Calculated properties

## Na4Ni2Mn3O10 [C2]
DFT-PBE results
magnetic moment: 0.26 μB/atom

## TlSbF6 [R-3]
DFT (r2SCAN) results
magnetic moment: 0.00 μB/atom

## BaZr(BO3)2 [R-3c]
hybrid DFT (HSE06) results
magnetic moment: 0.00 μB/atom

## ThZn4 [I4/mmm]
DFT-PBE results
magnetic moment: 0.00 μB/atom

## FeOCl·2H2O [C2/c]
r2SCAN+rVV10 results
magnetic moment: 0.00 μB/atom

## Cu(IO3)(OH) [Pnma]
DFT (r2SCAN) results
magnetic moment: 0.00 μB/atom

## NbI4 [P2_1/c]
r2SCAN+rVV10 results
magnetic moment: 0.00 μB/atom

## MoNiP [P-62m]
DFT-PBE results
magnetic moment: 0.00 μB/atom

## ReNCl5 [P-1]
r2SCAN+rVV10 results
magnetic moment: 0.00 μB/atom

## Eu3AsCl3 [Pm-3m]
r2SCAN+rVV10 results
magnetic moment: 3.00 μB/atom

## BaCuFeS3 [Ama2]
DFT (r2SCAN) results
magnetic moment: 0.00 μB/atom

## MoSBr [F-43m]
r2SCAN+D4 results
magnetic moment: 0.00 μB/atom

## C3O3N3Cl3 [Cm]
r2SCAN+D4 results
magnetic moment: 0.00 μB/atom

## CaWO4 [I-42m]
hybrid DFT (HSE06) results
magnetic moment: 0.00 μB/atom

## ScPt2In [R-3m]
DFT (r2SCAN) results
magnetic moment: 0.00 μB/atom

## β-Mn2V2O7 [C2/m]
DFT (r2SCAN) results
magnetic moment: 0.00 μB/atom

## Lu2WOs5Si2 [P4/mbm]
DFT-PBE results
magnetic moment: 0.00 μB/atom

## MnIr3 [Pm-3m]
DFT-PBE results
magnetic moment: 0.52 μB/atom

## PbTa2O6 [Cmm2]
DFT (r2SCAN) results
magnetic moment: 0.00 μB/atom

## LuY3 [Pm-3m]
DFT (r2SCAN) results
magnetic moment: 0.00 μB/atom

## spinel MgAl2Se4
DFT (r2SCAN) results
magnetic moment: 0.00 μB/atom

## Zn(ClO4)2 [R-3]
r2SCAN+rVV10 results
magnetic moment: 0.00 μB/atom

## CsMg4Sb2P [P4/mmm]
r2SCAN+rVV10 results
magnetic moment: 0.00 μB/atom

## TlAu3Se2 [P-3m1]
hybrid DFT (HSE06) results
magnetic moment: 0.00 μB/atom

## SrAuIn [Pnma]
DFT (r2SCAN) results
magnetic moment: 0.00 μB/atom

## YRhIn [P-62m]
DFT (r2SCAN) results
magnetic moment: 0.00 μB/atom

## NaCo2O4H [P-3m1]
DFT (r2SCAN) results
magnetic moment: 0.00 μB/atom

## Be2Cl3F [P-31m]
r2SCAN+rVV10 results
magnetic moment: 0.00 μB/atom

## Mn2ZrSi4O12 [P4/nbm]
r2SCAN+U+rVV10 results
magnetic moment: 0.00 μB/atom

## Pt3S2Br2 [Immm]
r2SCAN+rVV10 results
magnetic moment: 0.00 μB/atom

## Rb2TlPdCl5 [Cmmm]
DFT (r2SCAN) results
magnetic moment: 0.00 μB/atom

## KMn2CuAs2 [I4/mmm]
DFT (r2SCAN) results
magnetic moment: 0.00 μB/atom